Compound & Symmetry & Case & Functional & Remark & Result \\
\hline
rhombohedral GaAsP$_{2}$Se$_{6}$ & R3 & - & PBE+rVV10L & - & calculated band gap 0.50 eV \\
monoclinic ordered Cd$_{0.4}$Zn$_{0.6}$S$_{0.8}$Se$_{0.2}$ & Cm & neutral Zn on the Cd site (ZnCd) (next to 3 S and 1 Se), 30-atom supercell & PBE & - & mean radial displacement of the defect's first coordination shell (positive outward) -0.157 Å; displacement d$_{max}$ of the most displaced host atom 0.233 Å \\
TiSnS4 & - & (110) film, about 8 Å thick (on the ordered crystal's own axes), with Te for the outermost S & PBE & doubtful: the gap is so narrow that the bands may be crossed or inverted & calculated direct gap E$_{g}$,dir 0.112 eV \\
monoclinic GeBiTe$_{2}$ (110) surface & P2/m & 12.3 Å slab & PBEsol & - & electron work function 4.14 eV \\
trigonal MoWTaP$_{3}$ & P3m1 & - & r²SCAN & - & calculated band gap 0.00 eV \\
TiW2VO8 & Cm & - & PBEsol & doubtful: the cell and its end members may not have kept one structure & ΔH$_{mix}$ relative to Ti$_{3}$VO$_{8}$ (Cm) and W$_{3}$VO$_{8}$ (Cm) -40.19 meV/atom \\
tetragonal ZnPtO$_{2}$ & P4/nmm & free-standing 2D crystal, 2-layer slab & LDA & - & directional harmonic mean hole mass ⟨1/m$_{h}$*⟩⁻¹ 1.397 mₑ \\
cubic NiNbSi (110) surface & F$\bar{4}$3m & 4.0 Å slab & PET-OMat-S (machine-learned potential) & - & surface energy per unit area 1.87 J/m2 \\
fluorite-type nickel disilicide (111) surface & - & 9.3 Å slab & PBE & - & density of states within about 0.2 eV of the Fermi energy 0.316 states/eV per atom \\
monoclinic ordered Na$_{0.5}$Li$_{0.5}$Si$_{2}$N$_{3}$ & Cm & - & PET-MAD-S 1.6 (machine-learned potential) & - & v$_{t}$ (polycrystal) 6.290 km/s; Debye temperature from elastic constants 956.0 K \\
rhombohedral ordered AlP$_{0.75}$Sb$_{0.125}$As$_{0.125}$ & R3m & - & r2SCANh & doubtful: it includes the strain energy of another functional's geometry & ΔH$_{mix}$ relative to Al$_{4}$P$_{3}$As (R3m) and Al$_{4}$P$_{3}$Sb (R3m) 7.367 meV/atom \\
rhombohedral ordered Cd$_{0.5}$Zn$_{0.5}$Se$_{0.5}$Te$_{0.5}$ & R3m & - & PBE & - & V/N 30.0 Å³ per atom \\
hexagonal manganese bismuth (10$\bar{1}$0) surface & P6$_{3}$/mmc & 7.5 Å slab & PBEsol & - & electron work function 4.37 eV \\
monoclinic GeC$_{3}$O$_{8}$ & C2 & Ga substituting for C (GaC) (site 2 of 2), on 1 of 6 sublattice sites & PBEsol & - & ΔE$_{sub}$ -1.51 eV \\
hafnium oxide & - & (010) surface slab, thickness ~8 Å, W replacing the outermost Hf atoms & PBEsol & - & calculated band gap 1.53 eV \\
monoclinic VKSe$_{2}$ & C2/c & - & PBEsol & - & closest atom–atom distance 2.351 Å \\